Computed values

## C_B(0,0) C_B(1,2) C_N(1,1) C_N(1,2) defect in hBN
r2SCAN Berry phase and orbital centroids results
linear Stark shift dipole moment: 17.8 D